HSE06 hybrid DFT gives the (001) face of triclinic Na₃Th(PO₄)(P₂O₇) [No. 2] (a half layer of O termination above Na, from the bulk band edges) an electron affinity of 1.24 eV.
HSE06 hybrid DFT gives the (221) surface of Sr3ZnO4 [Cmmm] (ending in O over 2 Sr, from the bulk band edges) an electron affinity of 0.89 eV.
HSE06 hybrid DFT predicts that the (001) face of monoclinic LiSr₃IrO₆ [No. 15] (Sr termination above O, from the bulk band edges) has an electron affinity of 1.39 eV.
r2SCAN+rVV10 predicts that the (100) face of monoclinic BiInS₃ [No. 11] (S termination above InS, from the bulk band edges) has an electron affinity of 4.68 eV.
HSE06 hybrid DFT predicts that the (11-20) face of hexagonal Ba₃ZnTiWO₉ [No. 186] (2 O termination above O, from the bulk band edges) has an electron affinity of 2.54 eV.
r2SCAN meta-GGA gives the (100) surface of LiBeP [P4/nmm] (ending in LiBeP over LiBeP, from the bulk band edges) an electron affinity of 3.10 eV.
r2SCAN meta-GGA predicts that the (102) face of tetragonal SrCuTeF [No. 129] (CuF termination above Te, from the bulk band edges) has an electron affinity of 1.96 eV.
r2SCAN meta-GGA gives the (001) face of triclinic LiInNb₃Cl₉ [No. 2] (Cl termination above In and Cl, from the bulk band edges) an electron affinity of 3.86 eV.